Simulation summary

formula, space group, method, CIELAB lightness L*, CIE 1976 a* coordinate, b* (CIELAB color), CIELAB chroma C*
MoRh4Ir, Cmmm, r²SCAN, 89, 0.00, 2, 2